Cs2PuBr5Cl in I4mm by r2SCAN+rVV10 => electron effective mass in the ab plane 25 m_0, conduction-band effective mass along c 14 m_0